DFT results

Formula & Symmetry & System & Method & Remark & Formation energy per atom [eV atom⁻¹] \\
\hline
Ca4Al2N & I41/amd & - & r2SCAN & - & -0.58 \\
Rh$_3$Sn & No. 194 & - & OFR2 & doubtful: it includes the strain energy of another functional's geometry & -0.24 \\
CaScTiPt$_2$ & No. 119 & - & LDA & doubtful: it includes the strain energy of another functional's geometry & -0.86 \\
HfIrAl$_2$ & No. 63 & - & HSE06 & doubtful: it includes the strain energy of another functional's geometry & -0.90 \\
YWN$_3$ & No. 15 & - & r2SCAN & - & -1.24 \\
BaSb2B2O7 & R32 & - & HSE06 & - & -2.20 \\
PtPdSi$_2$ & No. 26 & - & LDA & doubtful: it includes the strain energy of another functional's geometry & -0.65 \\
Fe5Ir & P4/mmm & - & SevenNet-l3i5 (machine-learned potential) & doubtful: it relaxed to a cell whose proportions differ from the given one's by over 8% & -0.05 \\
HfSnPtSe6 & Cm & - & OFR2 & doubtful: it includes the strain energy of another functional's geometry & -0.74 \\
Ag13In2 & P-1 & - & PBEsol & - & -0.03 \\
IrPS$_3$Se & No. 12 & 2D sheet, 1 layer & r²SCAN+D3(BJ) & - & -0.34 \\
Nb2Ir6Al3Si & I4mm & - & PBEsol & - & -0.82 \\
TaWMoSi$_6$ & No. 107 & - & MS-B86bl & doubtful: it includes the strain energy of another functional's geometry & -0.37 \\
Sc$_2$ZrAl$_5$ & No. 139 & - & PBEsol & - & -0.48 \\
TaVO5 & P4/n & - & TM & - & -2.59 \\
ZrTiCu & P4/nmm & - & r²SCAN+rVV10 & - & -0.12 \\
Sc$_2$ZnAl$_3$ & No. 194 & - & HSE06 & doubtful: it includes the strain energy of another functional's geometry & -0.48 \\
HfTaVC$_2$ & No. 160 & - & r2SCAN & - & -0.69 \\
RhAl$_4$Ge & No. 141 & - & LDA & doubtful: it includes the strain energy of another functional's geometry & -0.44 \\
TaPt$_5$ & No. 12 & - & HSE06 & doubtful: it includes the strain energy of another functional's geometry & -0.66 \\
AuInBi & No. 186 & - & SevenNet-0 (machine-learned potential) & doubtful: it relaxed to a cell whose proportions differ from the given one's by over 8% & -0.09 \\
Sc$_4$CSeS$_2$ & No. 139 & - & HSE06 & - & -1.66 \\
Ga$_6$PAs$_5$ & No. 5 & - & PBEsol+D3(BJ) & doubtful: it includes the strain energy of another functional's geometry & -0.27 \\
IrGa$_2$ & No. 189 & - & SevenNet-l3i5 (machine-learned potential) & - & -0.41 \\
Y2SiSe & R-3m & - & optB86b-vdW & doubtful: it includes the strain energy of another functional's geometry & -1.39 \\
Ag$_7$AuAl$_6$ & No. 38 & - & mBEEF & doubtful: it includes the strain energy of another functional's geometry & -0.19 \\
Rh$_3$Ru$_5$ & No. 10 & - & r2SCAN & - & 0.06 \\
GdPd$_2$Ga$_2$Si & No. 65 & - & PET-OMat-S (machine-learned potential) & - & -0.70 \\
Ba$_3$Mg$_6$Cu$_2$AgIn$_3$ & No. 42 & - & PET-OMAD-S (machine-learned potential) & doubtful: it relaxed to a cell whose proportions differ from the given one's by over 8% & -0.18 \\
La$_2$Ni$_2$Ga & No. 127 & - & mBEEF & doubtful: it includes the strain energy of another functional's geometry & -0.47 \\
Zr6Ru5Pd & Immm & - & HSE06 & doubtful: it includes the strain energy of another functional's geometry & -0.81 \\
Cs$_4$RbCuSb$_2$ & No. 166 & - & r2SCAN & - & -0.47 \\